Computed values

formula; method; remark; ΔE‡ from the separately adsorbed reactants [eV]
reaction CH3C(C)CH3* + O* → CH3C(C)CH2* + OH* on the Ru(0001) surface; r2SCAN+rVV10//rev-vdW-DF2; the same calculation in rev-vdW-DF2 missed its lab check; 1.45